Relaxed structures from a DFT study of Au on B's site at the As core of the 90° Shockley partial in BAs (F-43m)

They can include metastable forms and reference structures, such as a clean host or a free molecule. Learned potentials proposed many of the starting structures, and made any amorphous part.

The defect in the dipole's cell (As288AuB287, charge +2), relaxed in r2SCAN:
576
Lattice="16.5858 -16.6472 0.0114 18.557 16.6472 -0.0169 0 0 13.5337" pbc="T T T"
As 17.353 -14.206 0.019
B 19.26 -13.493 0.022
As 13.292 -11.43 0.02
As 19.159 -11.421 0.015
B 15.245 -10.733 0.018
B 21.076 -10.703 0.01
As 15.208 -8.645 0.013
As 21.041 -8.649 0.007
B 17.165 -7.963 0.011
As 17.179 -5.885 0.011
As 22.984 -5.92 0.003
B 24.931 -5.266 0.019
B 7.257 -5.161 0.008
B 13.264 -5.166 0.007
B 19.14 -5.204 0.007
As 24.958 -3.215 0.031
As 7.192 -3.068 0.001
As 13.341 -3.077 0.007
As 19.216 -3.13 0.007
B 21.183 -2.456 -0.002
B 3.222 -2.43 0.023
B 15.353 -2.412 0.009
As 15.569 -0.336 0.021
B 1.003 0.351 0.029
B 17.55 0.352 0.003
As 17.782 2.425 0.007
As 6.495 2.49 0.005
As 12.066 2.553 0.021
B 25.702 3 0.02
B 19.766 3.117 0.003
B 14 3.177 0.009
As 25.836 5.133 0.025
As 14.08 5.228 0.008
As 19.884 5.193 0.005
B 16.021 5.901 0.005
B 21.865 5.876 0.008
B 27.823 5.916 0
As 10.253 7.975 -0.008
As 16.056 7.962 0.005
As 21.905 7.963 0.005
B 12.193 8.632 0.014
B 17.998 8.654 0.002
B 23.873 8.659 0.01
As 12.184 10.673 0.032
As 17.983 10.725 0
As 23.86 10.757 0.002
B 14.108 11.367 -0.003
B 19.92 11.428 0.001
As 19.846 13.505 0
B 15.962 14.149 -0.008
B 26.903 -2.582 0.111
As 2.999 -0.339 0.063
B 6.744 0.396 0.076
B 11.606 0.568 0.291
As 27.202 -0.585 0.43
B 9.951 0.563 0.988
As 29.512 -0.541 1.546
As 9.325 2.543 1.528
As 10.304 -2.995 1.59
B 7.368 5.964 1.643
As 14.456 -14.23 1.707
B 16.365 -13.503 1.713
As 16.243 -11.426 1.708
As 22.044 -11.395 1.692
B 12.27 -10.712 1.708
B 18.178 -10.731 1.706
As 18.137 -8.658 1.702
As 23.934 -8.65 1.678
As 12.263 -8.618 1.699
B 20.078 -7.967 1.7
B 25.877 -8.007 1.695
B 8.282 -7.944 1.711
B 14.228 -7.937 1.706
As 25.874 -5.977 1.704
As 14.239 -5.851 1.705
As 20.088 -5.904 1.699
As 8.286 -5.821 1.697
B 16.217 -5.183 1.705
B 22.033 -5.233 1.696
B 10.278 -5.118 1.652
As 22.088 -3.174 1.696
As 4.247 -3.102 1.717
As 16.294 -3.105 1.707
B 29.707 -2.574 1.696
B 24.027 -2.526 1.711
B 6.202 -2.362 1.728
B 12.382 -2.351 1.683
B 18.28 -2.425 1.7
As 24.166 -0.464 1.678
As 18.471 -0.352 1.691
B 20.468 0.339 1.668
B 33.259 0.328 1.682
B 14.691 0.365 1.726
As 14.897 2.443 1.702
As 20.719 2.41 1.691
As 3.652 2.456 1.707
Au 28.69 2.907 1.659
B 16.855 3.125 1.702
B 22.742 3.074 1.694
B 5.528 3.197 1.687
B 11.179 3.298 1.684
As 16.964 5.198 1.697
As 22.845 5.168 1.697
As 11.206 5.306 1.691
As 28.837 5.352 1.704
B 24.844 5.84 1.718
B 13.143 5.929 1.698
B 18.925 5.889 1.697
As 13.161 7.969 1.704
As 18.967 7.965 1.696
As 24.872 7.962 1.703
B 15.093 8.65 1.697
B 20.925 8.661 1.697
As 15.077 10.706 1.696
As 20.913 10.745 1.695
B 17.003 11.403 1.693
B 22.866 11.457 1.696
As 16.934 13.467 1.687
B 18.842 14.191 1.691
As 18.638 16.284 1.696
B 27.806 -5.322 1.754
As 27.802 -3.292 1.798
As 12.728 -0.276 1.766
B 3.972 0.376 1.768
As 26.408 2.21 1.787
As 6.035 -0.264 1.865
B 26.068 0.21 1.929
As 9.848 -0.229 3.023
B 8.354 3.274 3.25
B 9.397 -2.297 3.292
B 30.325 0.26 3.347
As 8.332 5.299 3.315
As 17.356 -14.205 3.407
B 19.26 -13.489 3.407
As 13.288 -11.434 3.394
As 19.157 -11.423 3.398
B 15.243 -10.737 3.398
B 21.077 -10.72 3.391
As 21.038 -8.665 3.389
As 9.263 -8.629 3.42
As 15.208 -8.65 3.395
B 17.164 -7.966 3.395
B 22.97 -7.986 3.376
B 11.25 -7.935 3.39
As 17.179 -5.888 3.393
As 22.968 -5.947 3.385
As 11.258 -5.817 3.372
B 24.911 -5.326 3.391
B 13.254 -5.151 3.398
B 19.139 -5.205 3.392
B 7.306 -5.102 3.401
As 24.917 -3.308 3.395
As 30.649 -3.214 3.405
As 13.31 -3.054 3.407
As 19.214 -3.133 3.391
As 7.297 -2.966 3.393
B 21.173 -2.454 3.387
B 3.205 -2.434 3.402
B 15.337 -2.405 3.405
As 21.326 -0.377 3.376
As 32.323 -0.416 3.352
As 2.981 -0.341 3.415
As 15.55 -0.33 3.44
B 23.271 0.291 3.351
B 1.01 0.354 3.393
B 11.786 0.395 3.443
B 17.556 0.352 3.41
As 17.787 2.425 3.394
As 23.633 2.364 3.445
As 12.029 2.485 3.372
As 6.472 2.556 3.393
B 13.975 3.141 3.392
B 19.773 3.115 3.389
B 32.004 3.123 3.396
As 25.83 5.13 3.425
As 14.066 5.209 3.388
As 19.888 5.194 3.388
B 16.013 5.888 3.389
B 21.871 5.879 3.389
B 27.821 5.916 3.407
B 10.253 5.964 3.375
As 10.253 7.991 3.386
As 16.051 7.953 3.387
As 21.913 7.972 3.387
B 12.197 8.633 3.4
B 17.993 8.649 3.389
B 23.887 8.677 3.392
As 12.191 10.667 3.419
As 17.979 10.72 3.386
As 23.886 10.789 3.385
B 14.106 11.377 3.394
B 19.914 11.423 3.386
As 19.837 13.499 3.382
B 15.958 14.155 3.378
B 26.818 -2.604 3.506
As 30.159 2.299 3.489
B 25.678 2.998 3.498
B 6.923 0.561 3.688
As 26.486 -0.606 3.806
B 8.568 0.555 4.399
As 24.21 -0.574 4.93
As 9.195 2.522 4.928
As 10.292 -2.995 5.04
B 7.374 5.954 5.031
As 14.455 -14.221 5.107
B 16.368 -13.502 5.103
As 16.242 -11.427 5.092
As 22.04 -11.387 5.09
B 12.285 -10.746 5.086
B 18.177 -10.732 5.091
As 18.136 -8.66 5.087
As 23.937 -8.653 5.065
As 12.252 -8.645 5.079
B 14.221 -7.956 5.086
B 20.075 -7.972 5.083
B 25.875 -7.993 5.087
B 8.277 -7.935 5.106
As 25.872 -5.961 5.095
As 14.237 -5.866 5.084
As 20.084 -5.912 5.083
As 8.284 -5.823 5.094
B 27.809 -5.314 5.123
B 16.216 -5.192 5.086
B 22.028 -5.246 5.077
B 10.271 -5.118 5.069
As 22.074 -3.197 5.078
As 4.228 -3.12 5.086
As 16.3 -3.114 5.087
B 24.014 -2.587 5.074
B 29.661 -2.523 5.086
B 6.162 -2.365 5.084
B 18.285 -2.427 5.085
B 12.335 -2.346 5.119
As 18.482 -0.352 5.094
As 29.485 -0.433 5.057
B 20.455 0.343 5.077
B 33.251 0.338 5.052
B 3.851 0.373 5.122
B 14.572 0.371 5.145
As 26.972 2.343 5.134
As 14.881 2.442 5.091
As 20.697 2.417 5.096
As 3.647 2.462 5.089
B 16.851 3.12 5.085
B 22.694 3.096 5.106
B 28.951 3.092 5.063
B 5.531 3.215 5.09
B 11.13 3.175 5.059
As 11.179 5.237 5.062
As 16.962 5.196 5.082
As 22.835 5.181 5.088
As 28.88 5.187 5.065
B 13.123 5.897 5.08
B 18.925 5.885 5.081
B 24.838 5.859 5.098
As 13.15 7.949 5.087
As 18.966 7.961 5.079
As 24.868 7.971 5.088
B 15.088 8.634 5.079
B 20.924 8.655 5.08
As 15.078 10.69 5.077
As 20.909 10.738 5.076
B 16.999 11.406 5.078
B 22.859 11.444 5.077
As 16.934 13.478 5.074
B 18.847 14.194 5.075
As 18.65 16.287 5.065
As 27.794 -3.282 5.157
As 5.801 -0.283 5.172
As 12.497 -0.255 5.24
B 27.528 0.303 5.304
As 8.673 -0.26 6.404
B 9.141 -2.327 6.667
As 21.421 -0.381 6.73
As 32.364 -0.381 6.746
B 23.473 0.302 6.701
B 30.419 0.296 6.714
As 23.74 2.371 6.744
B 8.352 3.255 6.659
As 8.325 5.284 6.716
As 17.352 -14.205 6.796
B 19.26 -13.492 6.793
As 13.29 -11.438 6.781
As 19.16 -11.42 6.783
B 15.243 -10.737 6.784
B 21.076 -10.702 6.778
As 9.28 -8.671 6.783
As 15.204 -8.652 6.78
As 21.043 -8.648 6.775
B 11.254 -7.96 6.769
B 17.162 -7.965 6.78
B 22.98 -7.966 6.76
As 17.178 -5.887 6.779
As 22.987 -5.918 6.77
As 11.27 -5.848 6.751
B 24.933 -5.264 6.786
B 7.256 -5.159 6.783
B 13.261 -5.172 6.776
B 19.141 -5.203 6.776
As 24.962 -3.213 6.796
As 30.644 -3.232 6.762
As 7.191 -3.068 6.772
As 13.34 -3.082 6.776
As 19.22 -3.128 6.776
B 21.191 -2.452 6.768
B 3.221 -2.429 6.792
B 15.35 -2.414 6.777
As 2.998 -0.338 6.833
As 15.568 -0.338 6.79
B 1.002 0.354 6.802
B 6.745 0.397 6.843
B 17.548 0.351 6.774
As 17.778 2.424 6.78
As 30.009 2.369 6.778
As 6.497 2.49 6.771
As 12.065 2.553 6.788
B 25.824 3.014 6.793
B 19.76 3.117 6.782
B 31.95 3.129 6.77
B 13.998 3.177 6.776
As 25.847 5.134 6.777
As 14.078 5.229 6.775
As 19.884 5.193 6.776
B 27.839 5.846 6.766
B 10.252 5.942 6.752
B 16.02 5.902 6.773
B 21.867 5.877 6.78
As 10.253 7.975 6.759
As 16.055 7.963 6.772
As 21.904 7.963 6.776
B 12.193 8.632 6.781
B 17.996 8.656 6.771
B 23.873 8.656 6.78
As 12.184 10.673 6.798
As 17.981 10.727 6.769
As 23.86 10.755 6.772
B 14.108 11.366 6.763
B 19.918 11.43 6.77
As 19.844 13.507 6.769
B 15.946 14.171 6.758
B 26.906 -2.586 6.874
B 11.605 0.569 7.058
As 27.213 -0.588 7.171
B 9.95 0.564 7.755
As 29.493 -0.56 8.31
As 9.326 2.542 8.295
As 23.935 -8.65 8.445
B 10.279 -5.122 8.418
As 10.304 -3 8.357
B 12.381 -2.352 8.45
As 24.234 -0.41 8.448
B 20.475 0.34 8.434
B 33.238 0.343 8.45
B 7.369 5.965 8.41
As 14.419 -14.217 8.475
B 16.347 -13.499 8.479
As 16.242 -11.425 8.475
As 22.045 -11.395 8.459
B 12.258 -10.784 8.474
B 18.178 -10.729 8.473
As 12.236 -8.667 8.467
As 18.139 -8.656 8.469
B 8.29 -7.962 8.478
B 14.211 -7.968 8.473
B 20.081 -7.962 8.467
B 25.878 -8.007 8.462
As 25.874 -5.977 8.472
As 14.229 -5.871 8.472
As 20.095 -5.897 8.466
As 8.29 -5.833 8.465
B 27.805 -5.324 8.521
B 16.21 -5.193 8.472
B 22.045 -5.221 8.463
As 22.109 -3.153 8.464
As 4.247 -3.102 8.484
As 16.291 -3.111 8.474
B 29.703 -2.588 8.462
B 24.062 -2.495 8.48
B 6.201 -2.359 8.495
B 18.279 -2.428 8.467
As 18.474 -0.353 8.458
As 12.726 -0.278 8.533
B 3.973 0.378 8.534
B 14.688 0.365 8.493
As 26.732 2.315 8.542
As 14.892 2.443 8.469
As 20.732 2.409 8.457
As 3.657 2.456 8.473
B 28.861 2.986 8.469
B 16.848 3.126 8.469
B 22.773 3.073 8.46
B 5.531 3.198 8.454
B 11.178 3.299 8.451
As 28.828 5.123 8.463
As 16.962 5.199 8.464
As 22.856 5.166 8.464
As 11.206 5.307 8.458
B 24.86 5.831 8.485
B 13.143 5.93 8.465
B 18.923 5.891 8.465
As 13.16 7.97 8.471
As 18.966 7.966 8.463
As 24.877 7.954 8.47
B 15.092 8.65 8.464
B 20.924 8.662 8.464
As 15.076 10.706 8.463
As 20.913 10.745 8.462
B 16.997 11.413 8.46
B 22.865 11.457 8.464
As 16.923 13.482 8.453
B 18.835 14.196 8.458
As 18.625 16.289 8.463
As 27.798 -3.294 8.566
As 6.035 -0.263 8.632
B 26.193 0.282 8.705
As 9.847 -0.23 9.79
B 8.355 3.274 10.016
B 22.972 -7.983 10.143
As 11.257 -5.829 10.135
B 9.397 -2.296 10.057
As 21.343 -0.373 10.136
As 32.287 -0.389 10.111
B 23.296 0.301 10.11
B 30.242 0.302 10.084
As 29.978 2.376 10.138
As 12.028 2.485 10.139
B 19.769 3.115 10.146
B 31.939 3.117 10.148
As 8.333 5.299 10.082
B 10.254 5.964 10.143
As 17.977 10.722 10.149
As 23.887 10.787 10.15
As 19.835 13.5 10.145
B 15.943 14.173 10.145
As 17.359 -14.204 10.161
B 19.263 -13.487 10.168
As 13.286 -11.446 10.166
As 19.159 -11.421 10.163
B 15.241 -10.742 10.165
B 21.078 -10.719 10.157
As 9.278 -8.676 10.168
As 15.204 -8.657 10.162
As 21.04 -8.662 10.155
B 11.249 -7.951 10.155
B 17.162 -7.968 10.161
As 17.18 -5.89 10.159
As 22.973 -5.943 10.152
B 24.915 -5.321 10.157
B 13.25 -5.158 10.164
B 19.14 -5.203 10.158
B 7.305 -5.1 10.161
As 24.926 -3.3 10.164
As 30.643 -3.217 10.171
As 13.308 -3.059 10.172
As 19.219 -3.131 10.155
As 7.297 -2.966 10.156
B 3.204 -2.433 10.167
B 15.335 -2.407 10.17
B 21.182 -2.448 10.152
As 2.981 -0.341 10.179
As 15.549 -0.331 10.205
B 1.008 0.356 10.154
B 11.785 0.396 10.209
B 17.554 0.352 10.173
As 17.784 2.425 10.154
As 23.703 2.362 10.183
As 6.474 2.557 10.16
B 13.973 3.141 10.159
As 25.842 5.127 10.207
As 14.065 5.209 10.155
As 19.889 5.194 10.151
B 27.84 5.837 10.172
B 16.012 5.889 10.156
B 21.875 5.879 10.152
As 10.253 7.991 10.153
As 16.05 7.954 10.154
As 21.913 7.972 10.151
B 12.196 8.633 10.167
B 17.992 8.651 10.154
B 23.888 8.674 10.156
As 12.189 10.667 10.187
B 14.105 11.375 10.161
B 19.913 11.425 10.151
B 26.825 -2.596 10.276
B 25.816 3.007 10.254
B 6.924 0.561 10.454
As 26.512 -0.591 10.585
B 8.568 0.555 11.165
As 24.213 -0.568 11.697
As 9.195 2.522 11.696
As 14.464 -14.222 11.83
B 16.374 -13.502 11.848
As 23.937 -8.653 11.832
As 12.253 -8.645 11.847
B 20.076 -7.971 11.848
B 8.278 -7.937 11.847
As 14.237 -5.866 11.849
As 20.085 -5.911 11.848
As 8.285 -5.825 11.845
B 22.029 -5.245 11.843
B 10.271 -5.118 11.829
As 22.076 -3.195 11.843
As 10.292 -2.995 11.804
B 24.017 -2.583 11.84
B 6.162 -2.365 11.848
B 18.285 -2.427 11.848
As 29.478 -0.44 11.817
B 20.456 0.344 11.833
B 33.25 0.337 11.807
As 20.7 2.417 11.838
B 16.851 3.121 11.848
B 22.699 3.095 11.833
B 11.13 3.175 11.826
As 11.179 5.237 11.829
As 16.962 5.196 11.846
As 22.837 5.18 11.849
B 13.123 5.897 11.848
B 18.925 5.885 11.845
B 7.374 5.953 11.798
As 18.967 7.962 11.843
B 15.088 8.634 11.846
B 20.924 8.655 11.845
As 15.077 10.689 11.844
As 20.909 10.738 11.84
B 16.999 11.406 11.84
B 22.859 11.444 11.841
As 16.935 13.476 11.832
B 18.847 14.193 11.838
As 18.65 16.286 11.823
As 16.243 -11.427 11.857
As 22.041 -11.387 11.857
B 12.286 -10.746 11.859
B 18.178 -10.731 11.856
As 18.137 -8.66 11.853
B 14.221 -7.956 11.853
B 25.875 -7.993 11.854
As 25.872 -5.961 11.862
B 27.808 -5.313 11.891
B 16.216 -5.192 11.851
As 27.792 -3.282 11.93
As 4.228 -3.12 11.851
As 16.301 -3.113 11.851
B 29.66 -2.527 11.851
B 12.335 -2.346 11.883
As 18.482 -0.352 11.854
As 5.801 -0.283 11.937
B 3.852 0.373 11.885
B 14.572 0.371 11.91
As 14.881 2.442 11.856
As 3.647 2.462 11.853
B 28.958 3.088 11.892
B 5.531 3.215 11.856
As 28.883 5.184 11.872
B 24.84 5.857 11.873
As 13.15 7.949 11.854
As 24.869 7.97 11.852
As 12.496 -0.255 12.006
As 26.974 2.343 11.963
B 27.529 0.302 12.109
As 8.673 -0.259 13.17
B 9.143 -2.328 13.432
B 30.48 0.242 13.443
As 30.212 2.276 13.416
B 8.351 3.254 13.427
B 13.471 -13.516 13.53
As 9.265 -8.628 13.533
B 22.979 -7.967 13.527
B 11.254 -7.946 13.534
As 11.271 -5.836 13.515
As 30.649 -3.231 13.529
As 21.404 -0.385 13.49
As 32.398 -0.418 13.508
B 23.444 0.294 13.464
As 23.675 2.371 13.486
As 8.324 5.284 13.483
B 10.252 5.942 13.519
